r2SCAN+SOC predicts that Ba2MgB6O12 (No. 148) has a spin-orbit-induced spin splitting in the valence band of 0.00 meV, an α (VB spin splitting) of 0.00 eV Å, a spin-splitting energy ΔE (CB) of 0.00 meV and a conduction band spin splitting parameter α_c of 0.00 eV Å. r2SCAN+SOC predicts that Ca2MgPN (No. 123) has a spin-orbit-induced spin splitting in the valence band of 0.00 meV, an α (VB spin splitting) of 0.00 eV Å, a spin-splitting energy ΔE (CB) of 0.00 meV and a conduction band spin splitting parameter α_c of 0.00 eV Å. r2SCAN+SOC predicts that Ba3ZrTa4O15 (P4/mbm) has a spin-orbit-induced spin splitting in the valence band of 0.00 meV, an α (VB spin splitting) of 0.00 eV Å, a spin-splitting energy ΔE (CB) of 0.00 meV and a conduction band spin splitting parameter α_c of 0.00 eV Å. r2SCAN+SOC predicts that Cs2PtSb2 (No. 63) has a spin-orbit-induced spin splitting in the valence band of 0.00 meV, an α (VB spin splitting) of 0.00 eV Å, a spin-splitting energy ΔE (CB) of 0.00 meV and a conduction band spin splitting parameter α_c of 0.00 eV Å. r2SCAN+SOC gives YIrH6 (R-3m) a spin-orbit-induced spin splitting in the valence band of 0.00 meV, an α (VB spin splitting) of 0.00 eV Å, a spin-splitting energy ΔE (CB) of 0.00 meV and a conduction band spin splitting parameter α_c of 0.00 eV Å. r2SCAN+SOC gives KSc(SO4)2 (No. 12) a spin-orbit-induced spin splitting in the valence band of 0.00 meV, an α (VB spin splitting) of 0.00 eV Å, a spin-splitting energy ΔE (CB) of 0.00 meV and a conduction band spin splitting parameter α_c of 0.00 eV Å. r2SCAN+SOC predicts that C18H22N4O4 (P-1) has a spin-orbit-induced spin splitting in the valence band of 0.00 meV, an α (VB spin splitting) of 0.00 eV Å, a spin-splitting energy ΔE (CB) of 0.00 meV and a conduction band spin splitting parameter α_c of 0.00 eV Å. r2SCAN+SOC gives CaF2 (No. 189) a spin-orbit-induced spin splitting in the valence band of 0.00 meV and a spin-splitting energy ΔE (CB) of 0.00 meV. r2SCAN+SOC predicts that Li2PbSnCl6 (No. 146) has a spin-orbit-induced spin splitting in the valence band of 5 meV, a spin-splitting energy ΔE (CB) of 180 meV and a conduction band spin splitting parameter α_c of 0.71 eV Å. r2SCAN+SOC predicts that AlSe2 (No. 12) has a spin-orbit-induced spin splitting in the valence band of 0.00 meV, an α (VB spin splitting) of 0.00 eV Å, a spin-splitting energy ΔE (CB) of 0.00 meV and a conduction band spin splitting parameter α_c of 0.00 eV Å. r2SCAN+SOC predicts that tetragonal double perovskite Sr2CdWO6 (No. 87) has a spin-orbit-induced spin splitting in the valence band of 0.00 meV, an α (VB spin splitting) of 0.00 eV Å, a spin-splitting energy ΔE (CB) of 0.00 meV and a conduction band spin splitting parameter α_c of 0.00 eV Å. r2SCAN+SOC gives Zn(NO3)2 (No. 146) a spin-orbit-induced spin splitting in the valence band of 8 meV and a spin-splitting energy ΔE (CB) of 0.00 meV. r2SCAN+SOC gives SrAg2GeSe2S2 (No. 5) a spin-orbit-induced spin splitting in the valence band of 0.00 meV, an α (VB spin splitting) of 0.06 eV Å and a spin-splitting energy ΔE (CB) of 0.00 meV. r2SCAN+SOC predicts that Cd2SnO4 (No. 55) has a spin-orbit-induced spin splitting in the valence band of 0.00 meV, an α (VB spin splitting) of 0.00 eV Å, a spin-splitting energy ΔE (CB) of 0.00 meV and a conduction band spin splitting parameter α_c of 0.00 eV Å. r2SCAN+SOC gives Rb2LiCuCl4 (No. 70) a spin-orbit-induced spin splitting in the valence band of 0.00 meV, an α (VB spin splitting) of 0.00 eV Å, a spin-splitting energy ΔE (CB) of 0.00 meV and a conduction band spin splitting parameter α_c of 0.00 eV Å. r2SCAN+SOC gives C8H8Br2N2OSTe (No. 2) a spin-orbit-induced spin splitting in the valence band of 0.00 meV, an α (VB spin splitting) of 0.00 eV Å, a spin-splitting energy ΔE (CB) of 0.00 meV and a conduction band spin splitting parameter α_c of 0.00 eV Å.